Simulation summary

Crystal; Case; Method; Remark; Result
bare Cu(111) surface; ordered monolayer of the carboxylic acid C3H6O2 (R-COOH → RCOO* + ½ H2, R = ethyl), 5.21 molecules per nm², 2 per cell; BEEF-vdW on rev-vdW-DF2 geometries; "this kind of calculation missed its lab check; such changes were mostly too negative"; WF shift vs. uncoated substrate -0.85 eV
(0001)-oriented alpha-quartz SiO₂ substrate with 9.7 geminal surface hydroxyls per nm²; ordered monolayer of the aminosilane C16H34F3NSi (O-H* + R-SiMe2(NMe2) → O-SiMe2R* + HNMe2, R = 12,12,12-trifluorododecyl), 2.44 molecules per nm², 2 per cell; r2SCAN+rVV10 on rev-vdW-DF2 geometries; "this kind of calculation missed its lab check; such changes were mostly too negative"; work function change upon coating (vacuum level shift, no band bending) 0.03 eV
bare Ru(0001) surface; ordered monolayer of the phosphonic acid C8H19O3P (R-PO(OH)2 → RPO3H* + ½ H2, R = octyl), 3.97 molecules per nm², 1 per cell; BEEF-vdW on rev-vdW-DF2 geometries; "this kind of calculation missed its lab check; such changes were mostly too negative"; WF shift vs. uncoated substrate -2.32 eV
adsorbate-free monoclinic HfO₂(001) surface; ordered monolayer of the thiol C8H18S (R-SH → RS* + H*, R = octyl, H* on a surface anion), 2.53 molecules per nm², 2 per cell; optB88-vdW on rev-vdW-DF2 geometries; "this kind of calculation missed its lab check; such changes were mostly too negative; includes a rearrangement of the surface"; work function change upon coating (vacuum level shift, no band bending) -0.56 eV